{"compound": "willemite-II Si3N4", "space_group": "I-43d", "system": "neutral Si vacancy, 28-atom cell, N-rich", "method": "GGA-PBE", "remark": "doubtful: it includes the strain energy of another functional's geometry", "E_form [eV]": 7.6}
{"compound": "Mg3Sb2", "space_group": "P-3m1", "system": "neutral Li interstitial, 45-atom cell, Mg-rich", "method": "r2SCAN+D3(BJ)", "E_form [eV]": 0.1}
{"compound": "L11 PdPt", "system": "neutral Pd on the Pt site, 32-atom cell, Pd-rich growth conditions", "method": "GGA-PBEsol", "E_form [eV]": 0.0}
{"compound": "Ge₆Si₅Sn", "space_group": "P3m1", "system": "neutral Ge vacancy (site 5 of 6), 48-atom supercell, referenced to the pure elements", "method": "PET-OMat-S (machine-learned potential)", "E_form [eV]": 0.8}
{"compound": "CdCu₂S₄Ti", "space_group": "I4̄2m", "system": "neutral Cd on the Cu site, 32-atom supercell, referenced to the pure elements", "method": "GGA-PBEsol", "E_form [eV]": 0.3}
{"compound": "CSZr₂ MAX phase", "space_group": "P6₃/mmc", "system": "neutral C on the S site, 32-atom supercell, referenced to the pure elements", "method": "GGA-PBEsol", "E_form [eV]": 3.9}
{"compound": "cubic perovskite BaF₃Li", "system": "neutral native F interstitial, 40-atom supercell, referenced to the pure elements", "method": "LAK", "remark": "doubtful: it includes the strain energy of another functional's geometry", "E_form [eV]": 1.6}
{"compound": "ordered MoSe₁.₇₅Te₀.₂₅", "space_group": "P3m1", "system": "neutral Se vacancy (site 5 of 7), 36-atom supercell, referenced to the pure elements", "method": "MACE-MPA-0+D3(BJ) (machine-learned potential)", "E_form [eV]": 3.0}
{"compound": "cubic GaP", "system": "neutral P vacancy, 32-atom cell, Ga-rich growth conditions", "method": "GGA-PBEsol", "E_form [eV]": 2.8}
{"compound": "B₈OsRu₃", "space_group": "Amm2", "system": "neutral N interstitial defect, 36-atom supercell, referenced to the pure elements", "method": "r²SCAN", "remark": "doubtful: it includes the strain energy of another functional's geometry", "E_form [eV]": 4.0}
{"compound": "AlAsInSb", "space_group": "Pmm2", "system": "neutral In on the Al site, 32-atom supercell, referenced to the pure elements", "method": "MACE-MPA-0 (machine-learned potential)", "E_form [eV]": 0.3}
{"compound": "K3TaSb2O9", "space_group": "P-3m1", "system": "neutral O vacancy (next to 1 Sb and 1 Ta), 30-atom cell, from the pure elements", "method": "MACE-MPA-0 (machine-learned potential)", "E_form [eV]": 3.0}
{"compound": "B2CSe", "space_group": "R3m", "system": "neutral Se vacancy, 28-atom cell, from the pure elements", "method": "r2SCAN+rVV10", "remark": "doubtful: it includes the strain energy of another functional's geometry", "E_form [eV]": 0.9}
{"compound": "Mg₂N₄SiSn", "space_group": "I4̄", "system": "neutral Mg vacancy (site 2 of 2), 32-atom supercell, referenced to the pure elements", "method": "PET-OMat-S+D3(BJ) (machine-learned potential)", "E_form [eV]": 6.7}
{"compound": "Bi₃SbTe₆", "space_group": "P1", "system": "neutral Bi vacancy (site 3 of 3), 30-atom supercell, referenced to the pure elements", "method": "RPBE+D3", "remark": "doubtful: it includes the strain energy of another functional's geometry", "E_form [eV]": 2.2}
{"compound": "GaAlP2", "space_group": "R3m", "system": "neutral P vacancy (next to 3 Al and 1 Ga), 28-atom cell, from the pure elements", "method": "WC", "remark": "doubtful: it includes the strain energy of another functional's geometry", "E_form [eV]": 3.9}